Computed values

RPBE gives missing O atom near the interface of amorphous SiO2 with amorphous InGaZnO4, atomistic model 2 (1.8 Å into the amorphous SiO2 from interface 1, total charge 0, reaction: among the atoms of Si-Si + H2S, a step that breaks In-O, In-O, In-O, Zn-O, O-H and Si-S and forms In-O, In-O, In-O, In-S, Zn-S, Zn-O and Si-H) (remark: one path at one site in one model; may include a change elsewhere in the stack; only one step of a longer route, starting from an intermediate; not checked against measurements) a final-state energy relative to the isolated neutral site and gas-phase H2S of -1.29 eV.